Computed values

crystal  case  theory  remark  result
diamond (carbon)  hydrogen interstitial next to substitutional tin, lowest-energy configuration for each charge state  HSE  the pair may not be bound  CTL (0/-1) referenced to the valence band edge, cell volume changed hydrostatically by -1.5% 3.805 eV; CTL (0/-1) referenced to the valence band edge, cell volume changed hydrostatically by +1.5% 3.767 eV; Ev-referenced 0/-1 charge-state transition energy at -2% biaxial strain in the (001) plane, most favourable orientation 3.514 eV; Ev-referenced 0/-1 charge-state transition energy at +2% biaxial strain in the (001) plane, most favourable orientation 3.414 eV; (0/-1) charge transition level above the VBM at -1% strain under uniaxial stress along [110], most favorable defect orientation 3.685 eV; (0/-1) charge transition level above the VBM at +1% strain under uniaxial stress along [110], most favorable defect orientation 3.660 eV
baddeleyite (zirconium oxide)  zirconium-site lithium, charge -2, spin 1/2, about C1 symmetry, nucleus: Zr with 7 O at 2.03 to 2.25 Å, 2.17 Å from the atom with the most spin  HSE  this charge is never the stable one; the isotropic part is numerically unsure by about 3 MHz; the isotropic part lacks core polarization  ⁹¹Zr isotropic hyperfine coupling constant 12.7 MHz
gaseous Cr(CO)5(PF3)⁺  doublet, cation of: pentacarbonyl(trifluorophosphine)chromium  ωB97X-D3(BJ)  -  q_Hirshfeld(Cr) 0.24 e; q_Hirshfeld per CO ligand 0.10 e; net Hirshfeld charge of the PF3 fragment 0.21 e; integrated spin density on the Cr atom (Hirshfeld partitioning) 0.85; spin population of each coordinated CO from Hirshfeld analysis 0.03; trifluorophosphine ligand spin population (Hirshfeld) 0.02
zincite (zinc monoxide)  zinc-site chromium, lowest-energy configuration for each charge state  HSE  not checked against measurements  formation energy change ΔE_form at the VBM for defect charge +2 and a -1.5% hydrostatic change in cell volume 76 meV; formation energy change ΔE_form at the VBM for defect charge +2 and a +1.5% hydrostatic change in cell volume -77 meV; strain-induced shift in formation energy under -2% in-plane biaxial strain on (001), q = +2, EF = E_VBM 166 meV; strain-induced shift in formation energy under +2% in-plane biaxial strain on (001), q = +2, EF = E_VBM -193 meV; formation enthalpy change of the defect in charge state +2 with uniaxial loading along [100] to -1% strain, preferred orientation, Fermi energy at the valence-band edge 59 meV; formation enthalpy change of the defect in charge state +2 with uniaxial loading along [100] to +1% strain, preferred orientation, Fermi energy at the valence-band edge 7 meV